Simulation summary

| crystal | space group | system | theory | remark | result |
|---|---|---|---|---|---|
| GeSb2S4 | R3m | neutral vacant Sb site (site 2 of 2), 28-atom cell, from the pure elements | rev-vdW-DF2 | - | defect formation energy 0.97 eV |
| PdGa5 | I4/mcm | - | DFT (PBEsol) | doubtful | density of states within about 0.4 eV of the Fermi level 0.244 states/eV per atom |